DFT results

Task: estimate the r²SCAN result for MnRhV2 [P4/mmm].
Answer: permittivity at 633 nm (ε1) -1.3 and permittivity at 633 nm (ε2) 24

Task: estimate the r²SCAN result for ordered Sr0.5Ca0.5Mg [P4/mmm].
Answer: permittivity at 633 nm (ε1) -6.0 and permittivity at 633 nm (ε2) 10

Q: What does r²SCAN give for Ag2Sn [I4/mmm]?
A: The permittivity at 633 nm (ε1) is -7.5 and the permittivity at 633 nm (ε2) is 17.

Q: What does r²SCAN give for GdNi4B [P6/mmm]?
A: The permittivity at 633 nm (ε1) is -4.7 and the permittivity at 633 nm (ε2) is 25.

Task: estimate the r²SCAN result for IrPdZnZr [F-43m].
Answer: permittivity at 633 nm (ε1) -1.0 and permittivity at 633 nm (ε2) 12

Task: estimate the r²SCAN result for CuLa3O [Pnma].
Answer: permittivity at 633 nm (ε1) -11 and permittivity at 633 nm (ε2) 17

Q: What does r²SCAN+rVV10 give for ordered Y3SbTe1.5S0.5 [C2/m]?
A: The permittivity at 633 nm (ε1) is 3.5 and the permittivity at 633 nm (ε2) is 5.4.

Task: estimate the r²SCAN result for BiInRh [F-43m].
Answer: permittivity at 633 nm (ε1) 0.62 and permittivity at 633 nm (ε2) 24

Q: What does r²SCAN give for IrPtRh [P4/nmm]?
A: The permittivity at 633 nm (ε1) is -30 and the permittivity at 633 nm (ε2) is 30.

Q: What does r²SCAN give for anti-NiAs-type NNb?
A: The permittivity at 633 nm (ε1) is 20 and the permittivity at 633 nm (ε2) is 14.

Q: What does r²SCAN give for Hf6WBi2 [P-62m]?
A: The permittivity at 633 nm (ε1) is 2.4 and the permittivity at 633 nm (ε2) is 21.

Q: What does r²SCAN give for MgPt4Sb3Sr2 [P-4m2]?
A: The permittivity at 633 nm (ε1) is -2.0 and the permittivity at 633 nm (ε2) is 10.

Task: estimate the r²SCAN result for In3Mg4Pt2 [C2/m].
Answer: permittivity at 633 nm (ε1) -12 and permittivity at 633 nm (ε2) 21

Q: What does r²SCAN give for YAu4ZnAl2 [R-3m]?
A: The permittivity at 633 nm (ε1) is -9.8 and the permittivity at 633 nm (ε2) is 14.

Task: estimate the r²SCAN result for Yb [Fm-3m].
Answer: permittivity at 633 nm (ε1) -4.9 and permittivity at 633 nm (ε2) 17

Task: estimate the r²SCAN+rVV10 result for InPtTe4 [C2/m].
Answer: permittivity at 633 nm (ε1) -1.7 and permittivity at 633 nm (ε2) 26